Benchmark for BaHo2S4 (Pnma)

### Density
| source | value | notes |
|---|---|---|
| r2SCAN+rVV10 | 5.63 g/cm³ | calculated |
| measured | 5.5 g/cm³ | CaFe2O4 type, X-ray density |